Task: estimate the PBE0 result for orthorhombic SrGa2O4 [Pmmn, orthorhombic].
Answer: calculated lowest direct bandgap 5.63 eV, calculated band gap including spin-orbit coupling 5.52 eV, ρ 5.49 g/cm^3 and E_compound − E_competing phases 74 meV/atom
Measurements on SrGa2O4 (phase not stated) find an optical gap of 4.7 eV (optical absorption).

Task: estimate the Meep, on r2SCAN with the gap of HSE06 result for monoclinic SrYBi3Nb2O11Te [P21, monoclinic] (gap: HSE06, wavelength: 248, period: 100, width: 30, height: 150).
Answer: WGP ER (λ = 248 nm) 45.9 dB and transmittance of the wire-grid polariser at a wavelength of 248 nm 42 %

Task: estimate the r²SCAN result for orthorhombic AgZn2Al [Pmm2, orthorhombic].
Answer: shear modulus 31 GPa and Young's modulus (Y) 84 GPa

Q: What does r2SCAN+rVV10 give for orthorhombic CuCrSnS3 [Pnma, orthorhombic]?
A: The ΔEf is -0.62 eV atom⁻¹.

Task: estimate the r²SCAN result for a (10-16)-oriented surface of trigonal Sc4TiTaMo4C10 [P-3m1, trigonal].
Answer: vacuum work function 4.30 eV

Q: What does GGA-PBEsol give for V2Au3N [P-3m1]?
A: The volume is 13.7 Å^3/atom.

Q: What does r2SCAN+rVV10 give for trigonal Mg2PbAs2 [P-3m1, trigonal]?
A: The magnetic moment per atom is 0.00 μB/atom.

Q: What does r²SCAN give for hexagonal Co4Ni3Cu [P-6m2, hexagonal]?
A: The calculated VBM–CBM gap is 0.00 eV.

Task: estimate the r²SCAN result for Zr3Se4 [Cmmm].
Answer: ΔEf -1.49 eV atom⁻¹

Q: What does r²SCAN give for YCoTe [F-43m]?
A: The magnetic moment per atom is 0.00 μB/atom.

Q: What does r2SCAN+U give for monoclinic TlBiNiMnO6 [Pc, monoclinic]?
A: The magnetic moment per atom is 0.50 μB/atom.

Task: estimate the r²SCAN result for LiBO2 [Pnma].
Answer: ΔEf -2.54 eV atom⁻¹
When LiBO2 (P21/c) is measured, the formation enthalpy is -1032.2 kJ/mol (298.15 K).

Task: estimate the r²SCAN result for CaBi2O6 [P42/mnm].
Answer: shear modulus 58 GPa and Young's modulus (Y) 150 GPa

Q: What does r²SCAN give for behierite (TaBO4)?
A: The high-frequency dielectric constant ε∞ (r2SCAN) is 4.78.

Q: What does HSE give for MgSiO3 [Pbcn]?
A: The calculated VBM–CBM gap is 6.63 eV.
Measurements on MgSiO3 (enstatite, Pbca) find a band gap of 8.8 eV (300 K, normal-incidence specular reflectance).

Q: What does r²SCAN give for monoclinic RbIrNbO6 [Cm, monoclinic] (temperature: 300) (remark: without scattering by spins)?
A: The κL along the highest-κ direction at 300 K (r2SCAN, BTE) is 1.83 W m⁻¹ K⁻¹, the isotopically pure average lattice thermal conductivity at 300 K (r2SCAN, BTE) is 1.56 W m⁻¹ K⁻¹, the lattice contribution to the thermal conductivity along a at 300 K (Boltzmann transport, r2SCAN functional) is 1.51 W m⁻¹ K⁻¹, the phonon thermal conductivity along b at 300 K from r²SCAN Boltzmann transport calculations is 1.83 W m⁻¹ K⁻¹ and the lattice thermal conductivity along the c axis at 300 K (BTE, r2SCAN) is 1.49 W m⁻¹ K⁻¹.

Task: estimate the r2SCAN+rVV10 result for a (010)-oriented surface of orthorhombic CsPrCoS3 [Cmcm, orthorhombic] (remark: 4f levels left out).
Answer: ionization potential 2.86 eV

Task: estimate the HSE result for tetragonal ordered Ba0.5Sr0.5SnGeSbAs [P42, tetragonal].
Answer: calculated lowest direct bandgap 0.55 eV, ρ 5.42 g/cm^3 and E_compound − E_competing phases 69 meV/atom

Q: What does r2SCAN+rVV10 give for a (001)-oriented surface of monoclinic Rb2MgGeTe4 [C2/c, monoclinic]?
A: The ionization potential is 4.54 eV.

Q: What does r²SCAN give for NZP-type CaTi4(PO4)6?
A: The volume is 12.8 Å^3/atom.

Task: estimate the r²SCAN result for trigonal Na5Al(PO4)2F2 [P-3, trigonal].
Answer: shear modulus 45 GPa and Young's modulus (Y) 113 GPa

Task: estimate the r²SCAN result for half-Heusler ZrRuTe (temperature: 300).
Answer: lattice thermal conductivity along the c axis at 300 K (BTE, r2SCAN) 18.62 W m⁻¹ K⁻¹

Q: What does r2SCANh give for rhombohedral Ag6Cd3Sb4Se9S3 [R3, rhombohedral]?
A: The calculated VBM–CBM gap is 1.56 eV.

Task: estimate the r2SCAN+rVV10 result for cubic Na3Bi.
Answer: ΔEf -0.50 eV atom⁻¹
In the lab, Na3Bi (P63/mmc) shows a formation enthalpy of -190.5 kJ/mol.